Formula & Space group & Method & Result \\
\hline
orthorhombic AlO₅RhZr & Pca2₁ & the learned potential PET-MAD, at its own relaxed structure and not DFT's & V0 (MLIP-relaxed structure) 11.00 Å^3/atom; MLIP formation energy (MLIP-relaxed structures) -2.631 eV per atom; ΔE_MLIP vs. competing phases (all phases MLIP-relaxed) 94 meV/atom \\
orthorhombic As₃CoMo₂ & Pnma & r2SCAN+rVV10 & total magnetic moment per atom 0.00 Bohr magnetons per atom \\
tetragonal O₄RuV & I4₁md & r2SCAN+U & crystal density 5.85 g/cm³; DOS at EF 0.237 per eV per atom \\
orthorhombic GeN₂Ti₄ & Cmcm & r2SCAN & K0 201 GPa \\